Computed values

Compound  System  Functional  Remark  log10(k_f/s⁻¹) with zero-point energy correction at 125 °C  log10(k_f/s⁻¹) with zero-point energy correction at 400 °C
Si dangling bond with mixed back-bonding (two C, one N) near nitrided-SiO₂-covered 4H-SiC(11-20)  0.6 Å into the 4H-SiC from interface 1, total charge 0, reaction: Si• + H2O → Si-OH + H  LC-ωPBE + transition-state theory with a kT/h prefactor  one path at one site in one model; the bonds that change differ from those named; the reactants have a lower arrangement; not checked against measurements  2.8  7.1
SiO₂ on Si(001), model 3  Si dangling bond (backed by three Si, a centre of the Pb family) near the interface, 0.9 Å into the Si from interface 1, total charge 0, reaction: Si-H + HF → Si-F + H2  r2SCAN + transition-state theory with a kT/h prefactor  one path at one site in one model; not checked against measurements  -5.0  2.6
V_O near the interface of amorphous Al₂O₃ deposited on monolayer WSe₂  1.7 Å into the amorphous Al2O3 from interface 1, total charge +2, reaction: H in the O vacancy + H on a nearby anion → the vacancy + H2  HSE06+D3(BJ) + transition-state theory with a kT/h prefactor  one path at one site in one model; may include a change elsewhere in the stack; a higher saddle may be missing; more than one step, with one saddle converged; the reactants have a lower arrangement; not checked against measurements  -1.6  4.6